First-principles data

formula; space group; system; theory; result
BaAlBO₃F₂; P6̄2c; arsenic atom occupying an oxygen lattice site, 1 in 18; HSE06; "a-axis length 4.956 Å; unit-cell edge length c 9.919 Å; average nearest-neighbor distance at the doped site 1.983 Å; ΔV_atom/V_atom 8.097 %"
ordered HgSi₀.₅Ge₀.₅O₃; R3̄; -; HSE06; computed band gap 2.37 eV
BaCrS₂; P4/nmm; (100) surface, 4.5 Å film; r²SCAN; "average DOS within approximately ±0.2 eV of the Fermi level 0.427 states/eV per atom; spin polarisation of the electronic states near the Fermi level 100 %; maximum spin magnetic moment on a single atom 3.672 μB"
CsReF₆; R3̄; chlorine atom occupying a fluorine lattice site, 1 in 18; PBEsol; "total spin magnetic moment of the cell 6 μB; maximum spin magnetic moment on a single atom 1.059 μB"